DFT-PBEsol gives MgLa2 [I4/mmm] a density of states within about 0.4 eV of the Fermi level of 1.197 states/eV per atom.

DFT-r2SCAN predicts that an Au substitutional on Zn (4-fold site) in Ga4La2ScZn3 [C222] (site fraction 1/9) has a density of states within about 0.4 eV of the Fermi level of 0.396 states/eV per atom.

r²SCAN+SOC predicts that Hf2N7TiZr4 [Cm] has a density of states within about 0.4 eV of the Fermi level of 0.334 states/eV per atom.

DFT-PBEsol gives Al4Mo3Nb [I4mm] a density of states within about 0.4 eV of the Fermi level of 0.650 states/eV per atom, a shear modulus (Hill average) of 80.97 GPa, a Young's modulus (Hill average) of 209.1 GPa, a highest zone-centre vibration of the computed cell of 352.9 cm⁻¹, an energy of mixing from MoAl and NbAl in the P4/nmm structure of 10.99 meV/atom and a Poisson's ratio (Hill average) of 0.291.

DFT-PBEsol predicts that CeP2Ru2 [I4/mmm] has a density of states within about 0.4 eV of the Fermi level of 1.378 states/eV per atom.

DFT-r2SCAN predicts that Co3Pt3Ti2 [R-3m] (remark: doubtful) has a density of states within about 0.4 eV of the Fermi level of 0.417 states/eV per atom, a spin polarisation near the Fermi level of -76.10 %, a shear modulus (Hill average) of 118.1 GPa, a Young's modulus (Hill average) of 299.5 GPa, an elastic constant C11 of 413.1 GPa and an elastic constant C12 of 152.0 GPa.

optB88-vdW gives an As substitutional on Si (site 5 of 5) in CoNi2PtSi5 [P3m1] (site fraction 1/20) a density of states within about 0.4 eV of the Fermi level of 0.390 states/eV per atom.

DFT-HSE06 predicts that Ca2Ru3CoB4 [P-4m2] has a density of states within about 0.4 eV of the Fermi level of 0.273 states/eV per atom.

rev-vdW-DF2 gives Ta4W5Mo [P4/mmm] a density of states within about 0.4 eV of the Fermi level of 0.588 states/eV per atom.

vdW-DF2 predicts that a neutral Pt vacancy in Ge2PtZr2 [P4/mbm] (30-site supercell) (remark: doubtful: the average over energy may be far from the value at the Fermi level itself, and can even change the other way) has a density of states within about 0.4 eV of the Fermi level of 0.560 states/eV per atom.

DFT (LDA) gives Sc substituting for Ti in Ti3Sn [Pm-3m] (16.7% Sc) a density of states within about 0.4 eV of the Fermi level of 1.408 states/eV per atom.

DFT-PBEsol predicts that a neutral Ni vacancy in CuNiSb2Sr2 [P-6m2] (24-site supercell) (remark: doubtful) has a density of states within about 0.4 eV of the Fermi level of 0.440 states/eV per atom.

DFT-r2SCAN gives AgBiIn [F-43m] a density of states within about 0.4 eV of the Fermi level of 0.514 states/eV per atom.

DFT-r2SCAN gives a Zn substitutional on Pd (site 2 of 5) in GaMnPd14 [P4/mmm] (site fraction 1/28) a density of states within about 0.4 eV of the Fermi level of 0.937 states/eV per atom, a spin polarisation near the Fermi level of -11.58 % and a largest spin moment on one atom of 4.134 μB.

HISS predicts that a neutral La vacancy (next to 2 P, 1 Sn and 3 Te) in La4SnPTe2 [P2/m] (32-atom cell) has a density of states within about 0.4 eV of the Fermi level of 0.167 states/eV per atom.

DFT-PBEsol gives CuSr2 [I4/mcm] a density of states within about 0.4 eV of the Fermi level of 0.828 states/eV per atom.